Computed values

formula & symmetry & functional & remark & formation energy [eV per atom] \\
\hline
WRu2Zn & Fm-3m & HSE06 & doubtful: it includes the strain energy of another functional's geometry & -0.3 \\
Al2MnV & #216 & PBEsol & - & -0.3 \\
half-Heusler IrTiAs & - & r²SCAN & - & -1.0 \\
CaSrCsO6I & #146 & r²SCAN & doubtful: two programs disagree under PBEsol & -1.9 \\
SnW8 & #139 & r²SCAN & - & 0.2 \\
InAg6Sr2 & #164 & OFR2 & - & -0.2 \\
Mg4TeSeS10 & #2 & PBEsol & - & -0.6 \\
Ga2Pd7Sc & #139 & HSE06 & doubtful: it includes the strain energy of another functional's geometry & -0.9 \\
Ga4Ge2SeS & I-4 & AM05 & - & -0.3 \\
Sn4MgSe5 & #12 & r2SCAN+rVV10 & doubtful: it includes the strain energy of another functional's geometry & -0.6 \\
GaLa3O & #123 & LDA & doubtful: it includes the strain energy of another functional's geometry & -1.5 \\
CdZnMg2SSe3 & #8 & MS1 & doubtful: it includes the strain energy of another functional's geometry & -1.0 \\